crystal  system  functional  remark  result
clean distorted cubic-phase TaN(100)  HfCl4 adsorbed on a full inhibitor layer of 3-hexyne (bound by hexyne → C6H9* + ½ H2; 3.2 per nm²), lateral cell area: 1.54 nm²  r2SCAN+rVV10  the ideal slab's distortion is peculiar to this cell  closest approach of the molecule's Hf to any inhibitor H atom 2.95 Å; z(Hf, precursor) − z(top heavy atom, undisturbed layer) 2.1 Å; net Bader charge of the adsorbed molecule 0.00 e
W(110), with half a layer of O in threefold hollows (2×1)  reaction HfCl4 → HfCl3* + Cl* at a full inhibitor layer of aniline (bound by aniline → C6H6N* + ½ H2; 3.5 per nm²), 1.70 nm² cell, gas at 10 Pa  transition-state theory on r2SCAN+rVV10  not checked against measurements; the product can fall back, so it assumes a further step that takes 1 s; the top may be a constrained point on the way into the layer; with estimated vibrations  log₁₀ of the net reaction rate per surface site (s⁻¹) at 150 °C, side reactions ignored -19.7; log₁₀ of the net reaction rate per surface site (s⁻¹) at 250 °C, side reactions ignored -18.5; log₁₀ of the net reaction rate per surface site (s⁻¹) at 350 °C, side reactions ignored -17.7
bare NiSi(010) surface, indexed in Pnma with b as the shortest axis  tetrakis(dimethylamido)hafnium adsorbed on a full inhibitor layer of butanethiol (bound by BuSH → C4H9S* + H*; 4.4 per nm²), less one molecule per cell,, A = 1.13 nm², P = 10 Pa  transition-state theory on optB88-vdW//r2SCAN+rVV10  not checked against measurements; crowded by its periodic images; the reference layer relaxed to a lower form; the slab has a lower form; with estimated vibrations  log10 of the equilibrium fractional coverage by the intact molecule at 250 °C, ignoring reactions -7.8
amorphous MoO3 with 4.1 OH per nm² (a model of molybdenum's native oxide), carrying the product of O-H* + MoO2(acac)2 → O-MoO2(acac)* + Hacac  reaction MoO2(acac)* + H2 → MoHO2* + Hacac, 1.46 nm² cell  ωB97M-V//r2SCAN+rVV10  not checked against measurements; from a constrained structure, not a true saddle; one patch of a glass that a learned potential made; the precursor's own reaction is doubtful  activation barrier from the adsorbed state 1.72 eV; E_TS − E(separated reactants) 1.62 eV